formula & symmetry & case & method & theoretical minimum direct energy gap [eV] \\
\hline
lead tin titanium oxide (Pb$_{2}$SnTiO$_{6}$) & Pmm2 & - & r2SCAN meta-GGA & 2.349 \\
Pb$_{2}$GeSiO$_{8}$ & P3 & - & mBJ & 3.048 \\
potassium bismuth titanium oxide (KBiTiO$_{4}$) & P4/nmm & - & DFT (PBEsol) & 2.528 \\
barium hafnium titanium oxide (Ba$_{3}$HfTi$_{2}$O$_{9}$) & P4mm & -3% uniaxial strain parallel to [001] & r²SCAN+rVV10 & 2.294 \\